Simulation summary

Q: What does PBEsol give for InGa4P4Sb (Imm2) (remark: without LO-TO splitting)?
A: The highest zone-center phonon frequency is 371 cm-1.

Q: What does PBEsol give for TiVMoCo (P4mm) (remark: without LO-TO splitting)?
A: The highest zone-center phonon frequency is 321 cm-1.

Task: estimate the EAM (force field) result for the Ta-W-Co compound Ta$_2$WCo$_9$ (No. 164) (remark: without LO-TO splitting).
Answer: highest zone-center phonon frequency 289 cm-1

Q: What does PBEsol give for ordered Sn$_{0.5}$Ge$_{1.5}$C (No. 156) (remark: without LO-TO splitting)?
A: The highest zone-center phonon frequency is 644 cm-1.

Task: estimate the PBEsol result for Na$_2$HgSnSe$_4$ (sodium mercury tin selenide) (No. 82) (remark: without LO-TO splitting).
Answer: highest zone-center phonon frequency 230 cm-1

Task: estimate the PBEsol result for FeSeS (P21/c) (remark: without LO-TO splitting).
Answer: highest zone-center phonon frequency 421 cm-1

Q: What does PET-OMat-S (machine-learned potential) give for Mn2Zn5 (C2/c) (remark: not the ground state; without LO-TO splitting)?
A: The highest zone-center phonon frequency is 229 cm-1.

Task: estimate the PBEsol result for the Sc-Pt-In compound ScPt$_2$In (No. 123) (remark: without LO-TO splitting).
Answer: highest zone-center phonon frequency 297 cm-1